As measured, GeTe (R3m) has a density of 6.14 g/cm³ and a cohesive energy of 589 kJ/mol (heats of formation). r2SCAN gives GeTe in P6_3mc, no. 186 a ρ_calc of 4.14 g cm⁻³, an energy above the convex hull of competing phases of 109 meV per atom and an E_coh per atom of 3.03 eV/atom.
r2SCAN predicts that RaTa2N4 in I4/mmm, no. 139 has a ρ_calc of 8.69 g cm⁻³ and an E_coh per atom of 6.42 eV/atom.
Experimentally, ZrH2 (I4/mmm) has a cohesive energy of 4.19 eV per atom. Experimentally, ZrH2 (tetragonal, I4/mmm) has a density of 5.616 g/cm³. r2SCAN predicts that δ-ZrH2 has a ρ_calc of 5.61 g cm⁻³, an energy above the convex hull of competing phases of 10 meV per atom, an E_coh per atom of 4.08 eV/atom and a density of states at the Fermi level of 0.52 per eV per atom.
PBEsol predicts that BaMg2RhH8 in Pmmm has a ρ_calc of 3.72 g cm⁻³ and a density of states at the Fermi level of 0.14 per eV per atom.
r2SCAN predicts that VO2F in Cc, no. 9 has a ρ_calc of 3.49 g cm⁻³, an energy above the convex hull of competing phases of 52 meV per atom and an E_coh per atom of 5.40 eV/atom.
Experiment gives ThGeTe (tetragonal) a density of 8.97 g/cm³ (powder, X-ray density). r2SCAN+rVV10 gives ThGeTe in I4/mmm, no. 139 a ρ_calc of 8.83 g cm⁻³, an energy above the convex hull of competing phases of -91 meV per atom, an E_coh per atom of 5.46 eV/atom and a density of states at the Fermi level of 0.20 per eV per atom.
r2SCAN+rVV10 predicts that Ta2BS2 in R-3m, no. 166 has a ρ_calc of 9.08 g cm⁻³, an E_coh per atom of 6.75 eV/atom and a density of states at the Fermi level of 0.48 per eV per atom.
r2SCAN gives SrPd9P3Te2 in P6_3/mmc, no. 194 a ρ_calc of 8.18 g cm⁻³, an E_coh per atom of 4.13 eV/atom and a density of states at the Fermi level of 0.524 per eV per atom.
r2SCAN+rVV10 gives MgHfN2 in I4_1/amd, no. 141 a ρ_calc of 8.65 g cm⁻³, an energy above the convex hull of competing phases of -158 meV per atom and an E_coh per atom of 6.27 eV/atom.
PBEsol gives V2Pd in Fmmm, no. 69 a ρ_calc of 8.56 g cm⁻³ and a density of states at the Fermi level of 1.00 per eV per atom.
rev-vdW-DF2 gives AuBrCl2 in C2/m, no. 12 a ρ_calc of 5.08 g cm⁻³ and an energy above the convex hull of competing phases of 10 meV per atom.
r2SCAN gives CeFeSi2 in P2_1/m, no. 11 a ρ_calc of 6.12 g cm⁻³, an E_coh per atom of 5.09 eV/atom and a density of states at the Fermi level of 0.671 per eV per atom.
r2SCAN+rVV10 predicts that LiTlSb2 in P4/mmm, no. 123 has a ρ_calc of 7.49 g cm⁻³, an E_coh per atom of 2.59 eV/atom and a density of states at the Fermi level of 0.297 per eV per atom.
r2SCAN predicts that K2LiVO4 in I-4 has a ρ_calc of 2.77 g cm⁻³, an energy above the convex hull of competing phases of 28 meV per atom and an E_coh per atom of 4.84 eV/atom.
r2SCAN predicts that Tb2FeN3 in Immm, no. 71 has a ρ_calc of 9.01 g cm⁻³ and an energy above the convex hull of competing phases of -58 meV per atom.
r2SCAN+rVV10 gives Rb4BeP2 in R-3m a ρ_calc of 2.77 g cm⁻³, an energy above the convex hull of competing phases of -62 meV per atom and an E_coh per atom of 2.53 eV/atom.